Task: estimate the RPBE result for V_O defect in the interface region of a-SiO2 on a-InGaZnO4, interface model 2 (5.4 Å into the amorphous SiO2 from interface 1, total charge 0, reaction: Si-Si + H2S → Si-SH + H-Si) (remark: one path at one site in one model; an end point may not be fully relaxed; more than one step, with one saddle converged; not checked against measurements).
Answer: transition-state energy relative to the isolated neutral site and gas-phase H2S 2.86 eV